{"compound": "NaBaSr3Ta3O12", "space_group": "R-3m", "method": "HSE06 hybrid DFT", "mass density [g cm⁻³]": 7.072, "average nearest-neighbor distance ⟨dNN⟩ [angstrom]": 2.140, "cell parameter a [angstrom]": 11.59, "c [angstrom]": 7.009, "mean Ba–neighbor distance (12 nearest neighbors) [angstrom]": 2.912, "mean Sr–neighbor distance (12 nearest neighbors) [angstrom]": 2.880}
{"compound": "monoclinic PtSn2Se4S2", "space_group": "C2/m", "method": "HSE06+D3", "mass density [g cm⁻³]": 6.191, "average nearest-neighbor distance ⟨dNN⟩ [angstrom]": 2.522, "cell parameter a [angstrom]": 14.01, "cell length b [angstrom]": 3.705, "c [angstrom]": 8.733, "β (conventional cell) [degrees]": 105.9}
{"compound": "YAgTeS", "space_group": "Cmm2", "method": "r2SCAN meta-GGA", "mass density [g cm⁻³]": 5.818, "average nearest-neighbor distance ⟨dNN⟩ [angstrom]": 2.775, "cell parameter a [angstrom]": 9.034, "cell length b [angstrom]": 10.59, "c [angstrom]": 4.253, "mean S–neighbor distance (5 nearest neighbors) [angstrom]": 2.766}
{"compound": "monoclinic InAlGa4Sc2O12", "space_group": "C2", "method": "r2SCAN meta-GGA", "mass density [g cm⁻³]": 5.092, "average nearest-neighbor distance ⟨dNN⟩ [angstrom]": 1.882, "cell parameter a [angstrom]": 9.659, "cell length b [angstrom]": 9.053, "c [angstrom]": 5.308, "β (conventional cell) [degrees]": 99.17}
{"compound": "cubic SnCo4Mn4Ti4Ge3", "space_group": "P-43m", "method": "HSE06 hybrid DFT", "mass density [g cm⁻³]": 8.309, "average nearest-neighbor distance ⟨dNN⟩ [angstrom]": 2.495, "cell parameter a [angstrom]": 5.814, "mean Ge–neighbor distance (8 nearest neighbors) [angstrom]": 2.503, "mean Sn–neighbor distance (8 nearest neighbors) [angstrom]": 2.563}
{"compound": "V2Ni3PtSi6", "space_group": "Fmm2", "method": "r2SCAN meta-GGA", "mass density [g cm⁻³]": 6.358, "average nearest-neighbor distance ⟨dNN⟩ [angstrom]": 2.354, "cell parameter a [angstrom]": 7.708, "cell length b [angstrom]": 7.780, "c [angstrom]": 11.18, "mean Ni–neighbor distance (8 nearest neighbors) [angstrom]": 2.359}
{"compound": "triclinic Ga7In2BN10", "space_group": "P1", "method": "r2SCAN meta-GGA", "mass density [g cm⁻³]": 6.277, "average nearest-neighbor distance ⟨dNN⟩ [angstrom]": 1.873, "cell parameter a [angstrom]": 5.506, "cell length b [angstrom]": 6.371, "c [angstrom]": 7.175, "mean Ga–neighbor distance (4 nearest neighbors) [angstrom]": 1.959}
{"compound": "trigonal Ga3AlS4F4", "space_group": "P3m1", "method": "HSE06+D3", "mass density [g cm⁻³]": 3.137, "average nearest-neighbor distance ⟨dNN⟩ [angstrom]": 1.915, "cell parameter a [angstrom]": 7.262, "c [angstrom]": 5.104, "nearest-neighbor distance averaged over Ga atoms [angstrom]": 1.760, "nearest-neighbor distance averaged over Al atoms [angstrom]": 1.650}
{"compound": "rhombohedral AuCs5P2", "space_group": "R-3m", "method": "HSE06 hybrid DFT", "mass density [g cm⁻³]": 4.966, "average nearest-neighbor distance ⟨dNN⟩ [angstrom]": 3.206, "cell parameter a [angstrom]": 6.185, "c [angstrom]": 27.96, "nearest-neighbor distance averaged over P atoms [angstrom]": 2.408}
{"compound": "tetragonal Ti4Ba4P7N", "space_group": "I-42m", "method": "r2SCAN meta-GGA", "mass density [g cm⁻³]": 4.156, "average nearest-neighbor distance ⟨dNN⟩ [angstrom]": 2.524, "cell parameter a [angstrom]": 6.508, "c [angstrom]": 18.33, "nearest-neighbor distance averaged over N atoms [angstrom]": 2.150, "nearest-neighbor distance averaged over P atoms [angstrom]": 2.377}
{"compound": "Ba2NiPtGe6", "space_group": "Amm2", "method": "r2SCAN meta-GGA", "mass density [g cm⁻³]": 7.645, "average nearest-neighbor distance ⟨dNN⟩ [angstrom]": 2.642, "cell parameter a [angstrom]": 6.404, "cell length b [angstrom]": 6.429, "c [angstrom]": 10.17, "mean Ni–neighbor distance (5 nearest neighbors) [angstrom]": 2.438}
{"compound": "triclinic InScKCsO4", "space_group": "P-1", "method": "HSE06 hybrid DFT", "mass density [g cm⁻³]": 5.305, "average nearest-neighbor distance ⟨dNN⟩ [angstrom]": 2.354, "cell parameter a [angstrom]": 6.608, "cell length b [angstrom]": 6.632, "c [angstrom]": 7.501, "mean K–neighbor distance (6 nearest neighbors) [angstrom]": 2.872}
{"compound": "tetragonal Ni2MoW5", "space_group": "P-4m2", "method": "r2SCAN meta-GGA", "mass density [g cm⁻³]": 16.16, "average nearest-neighbor distance ⟨dNN⟩ [angstrom]": 2.509, "cell parameter a [angstrom]": 4.895, "c [angstrom]": 4.856, "mean Ni–neighbor distance (12 nearest neighbors) [angstrom]": 2.729}
{"compound": "monoclinic Ag3CuP4Se4", "space_group": "Pm", "method": "r2SCAN meta-GGA", "mass density [g cm⁻³]": 5.241, "average nearest-neighbor distance ⟨dNN⟩ [angstrom]": 2.280, "cell parameter a [angstrom]": 5.852, "cell length b [angstrom]": 3.667, "c [angstrom]": 12.21, "β (conventional cell) [degrees]": 91.56}
{"compound": "orthorhombic In5AlRh2Y6Ge4", "space_group": "Amm2", "method": "r2SCAN meta-GGA", "mass density [g cm⁻³]": 6.991, "average nearest-neighbor distance ⟨dNN⟩ [angstrom]": 2.801, "cell parameter a [angstrom]": 8.589, "cell length b [angstrom]": 12.56, "c [angstrom]": 7.183, "mean Al–neighbor distance (6 nearest neighbors) [angstrom]": 2.764}
{"compound": "Ta3S4", "space_group": "P63/m", "method": "r2SCAN meta-GGA", "mass density [g cm⁻³]": 8.274, "average nearest-neighbor distance ⟨dNN⟩ [angstrom]": 2.478, "cell parameter a [angstrom]": 9.658, "c [angstrom]": 3.334, "mean Ta–neighbor distance (8 nearest neighbors) [angstrom]": 2.609}